Simulation summary

We ran DFT-r2SCAN on InSnSb (space group P3m1) and found that its superconducting gap is 0.28 meV, its gap spread is 30 %, its London penetration depth is 42 nm, its coherence length is 500 nm, its Sommerfeld coefficient with phonon enhancement is 4.1 mJ/(K² mol of formula units) and its states of both spins at Fermi level is 0.35 per eV per atom.